crystal; symmetry; system; functional; summed spin population Σρ(In) [electrons]; summed spin population Σρ(Mo) [electrons]; summed spin population Σρ(O) [electrons]
bixbyite In2O3; Ia-3, #206; substitutional Mo impurity at the In site, Q = +1, S = 1, In site, CN 6, avg. d(In–O) = 2.19 Å, ~C2; hybrid DFT (HSE06); 0.06; 1.62; 0.31